DFT results

Calculations on SiGeO4 (P2_12_12, orthorhombic) with rigid-ion Morse (force field) yield a mean atomic volume of 8.9 Å^3/atom.
Calculations on tetragonal BaTiO3 (P4mm) (+1% biaxial strain in the (110) plane) with DFT (PBE) yield a strain energy Es of 1.687 meV per atom and a mean in-plane stress (negative in compression) of 2.223 GPa.